First-principles data

[RPBE//r²SCAN+rVV10] hydroxylated wurtzite ZnO(0001) with 5.6 bridging OH per nm², after adsorbing 3.7 HF per nm², reaction HF(g) → HF(surface, split or whole), 1.08 nm² cell (remark: not checked against measurements; a rebuilt layer, which a real surface needn't reach; the polar slab has an unscreened field): mean energy of reaction for building up this coverage from zero = -1.21 eV, mean energy of reaction for raising the coverage from 1.9 per nm² to this value = -1.10 eV
[RPBE//r²SCAN+rVV10] initially bare InP(110), after adsorbing 16.3 Cl per nm², reaction 1/2 Cl2(g) → Cl(surface), 1.47 nm² cell (remark: r2SCAN+rVV10 missed its lab check on metals; a rebuilt layer, which a real surface needn't reach): mean energy of reaction for building up this coverage from zero = -1.13 eV, mean energy of reaction for raising the coverage from 12.2 per nm² to this value = -0.83 eV
[(RPA+rSE)@PBEsol//r²SCAN+rVV10] initially unpassivated, dimerized germanium (100) in the buckled p(2×2) structure, after adsorbing 9.4 hydrogen atoms per nm², reaction 1/2 H2(g) → H(surface), 1.28 nm² cell (remark: r2SCAN+rVV10 missed its lab check on metals; a rebuilt layer, which a real surface needn't reach): mean energy of reaction for building up this coverage from zero = -0.40 eV
[HSE06//r²SCAN+rVV10] Si0.5Ge0.5(100)-(2×1), one H on each dimer atom, with 0.8 H nm⁻² subsequently substituted by Br, reaction H(surface) + HBr(g) → Br(surface) + H2(g), 1.23 nm² cell (remark: r2SCAN+rVV10 missed its lab check on metals; one random arrangement of the alloy): mean energy of reaction for building up this coverage from zero = -0.72 eV
[rev-vdW-DF2//r²SCAN+rVV10] S-covered RuAl(110) at a coverage of 8.0 S atoms/nm², starting from the clean surface, reaction S(g) → S(surface), 1.00 nm² cell (remark: r2SCAN+rVV10 missed its lab check; r2SCAN+rVV10's magnetism here may be an artefact): mean energy of reaction for building up this coverage from zero = -5.16 eV
[RPBE//r²SCAN+rVV10] (-111) surface of monoclinic HfO2, bare at first, then loaded with 6.9 HF per nm², reaction HF(g) → HF(surface, split or whole), 1.31 nm² cell (remark: not checked against measurements; a rebuilt layer, which a real surface needn't reach): mean energy of reaction for building up this coverage from zero = -1.22 eV, mean energy of reaction for raising the coverage from 5.3 per nm² to this value = -0.98 eV
[RPBE//r²SCAN+rVV10] initially unpassivated aluminum (100) surface with chlorine adsorbed to an areal density of 9.4 atoms/nm², reaction Cl(g) → Cl(surface), 1.27 nm² cell (remark: r2SCAN+rVV10 missed its lab check; a rebuilt layer, which a real surface needn't reach): mean energy of reaction for building up this coverage from zero = -3.24 eV
[RPBE//r²SCAN+rVV10] 4H-SiC(0001) with 3.1 Cl atoms/nm² in place of OH in an initial monolayer of one OH per surface Si, reaction OH(surface) + 1/2 Cl2(g) → Cl(surface) + 1/2 O2(g) + 1/2 H2(g), 0.98 nm² cell (remark: r2SCAN+rVV10 missed its lab check on metals; on the hexagonally stacked one of this polytype's two terraces; the starting surface has a lower form): mean energy of reaction for building up this coverage from zero = 1.97 eV
[rev-vdW-DF2//r²SCAN+rVV10] hydroxylated (0001) face of hexagonal-phase La2O3 in a rearranged configuration with OH, after exchanging 2.5 OH per square nanometer for chlorine, reaction OH(surface) + 1/2 Cl2(g) → Cl(surface) + 1/2 O2(g) + 1/2 H2(g), 1.20 nm² cell (remark: not checked against measurements): mean energy of reaction for building up this coverage from zero = 0.56 eV
[RPBE//r²SCAN+rVV10] initially bare bixbyite In2O3(111), after adsorbing 10.1 H per nm², reaction 1/2 H2(g) → H(surface), 1.78 nm² cell (remark: not checked against measurements; a rebuilt layer, which a real surface needn't reach; electrons probably enter the slab's conduction band, so it's sensitive to the cell and method): mean energy of reaction for building up this coverage from zero = -0.28 eV, mean energy of reaction for raising the coverage from 6.8 per nm² to this value = -0.59 eV
[r²SCAN+rVV10] Si(111), with one H on each top Si atom, after replacing 5.2 H per nm² by Br, reaction H(surface) + HBr(g) → Br(surface) + H2(g), 1.15 nm² cell (remark: this method missed its lab check on metals): mean energy of reaction for building up this coverage from zero = -0.89 eV, mean energy of reaction for raising the coverage from 2.6 per nm² to this value = -0.83 eV
[rev-vdW-DF2//r²SCAN+rVV10] initially bare Ir(111), after adsorbing 23.6 F per nm², reaction HF(g) → F(surface) + 1/2 H2(g), 0.76 nm² cell (remark: r2SCAN+rVV10 missed its lab check; a rebuilt layer, which a real surface needn't reach): mean energy of reaction for building up this coverage from zero = 0.62 eV